{"compound": "orthorhombic BaO₇Sb₂Sr", "space_group": "Amm2", "method": "MACE-MPA-0 (machine-learned potential)", "remark": "doubtful: the cell and its end members may not have kept one structure", "mixing energy relative to Sr₂Sb₂O₇ and Ba₂Sb₂O₇ in the Cmcm structure [meV per atom]": 6.086}